First-principles data

When Cu3Au-type TaIr$_3$ is calculated with rev-vdW-DF2 (remark: doubtful: it includes the strain energy of another functional's geometry), the formation energy from the elements is -0.70 eV atom⁻¹.
We ran DFT (PBEsol) on Mg3 Te5 Zn2 (No. 8) and found that its formation energy from the elements is -0.64 eV atom⁻¹.
When C1 Co1 Ga1 Mo1 (No. 164) is calculated with DFT (PBEsol), the formation energy from the elements is -0.14 eV atom⁻¹.
We ran DFT (PBEsol) on Hg2 Mg1 Te4 Zn1 (No. 82) and found that its formation energy from the elements is -0.37 eV atom⁻¹.
We ran BLYP on Cu5Co7 (P3m1) (remark: doubtful: it includes the strain energy of another functional's geometry) and found that its formation energy from the elements is 0.12 eV atom⁻¹.
When Mo3 Se4 Te4 V1 (No. 6) is calculated with DFT-LDA (remark: doubtful: it includes the strain energy of another functional's geometry), the formation energy from the elements is -0.47 eV atom⁻¹.
When BaAg2MnS4 (I222) is calculated with MS1 (remark: doubtful: it includes the strain energy of another functional's geometry), the formation energy from the elements is -0.77 eV atom⁻¹.
We ran DFT (r2SCAN) on Au2 Cu1 Sn1 (No. 160) and found that its formation energy from the elements is 0.00 eV atom⁻¹.
We ran DFT (PBEsol) on Ag2 Ca1 S2 (No. 164) and found that its formation energy from the elements is -0.90 eV atom⁻¹.
We ran DFT (r2SCAN) on NiZrO3 (R-3) and found that its formation energy from the elements is -2.58 eV atom⁻¹.
When Ag3 Pt5 (No. 166) is calculated with hybrid DFT (HSE06) (remark: doubtful: it includes the strain energy of another functional's geometry), the formation energy from the elements is -0.07 eV atom⁻¹.
When BaBiSeS (R3m) is calculated with DFT (PBEsol), the formation energy from the elements is -1.05 eV atom⁻¹.
When Ag1 As1 Ba1 O4 (No. 112) is calculated with PBEsol+D3 (remark: doubtful: it includes the strain energy of another functional's geometry), the formation energy from the elements is -1.49 eV atom⁻¹.
We ran r2SCAN+rVV10 on In8 La2 Rh1 (No. 123) (remark: doubtful: it includes the strain energy of another functional's geometry) and found that its formation energy from the elements is -0.59 eV atom⁻¹.
When F8 Ga1 Nb1 (No. 65) is calculated with DFT (PBEsol), the formation energy from the elements is -2.82 eV atom⁻¹.
When Ba3ZnSe4 (R-3c) is calculated with MACE-MPA-0 (machine-learned potential), the formation energy from the elements is -1.69 eV atom⁻¹.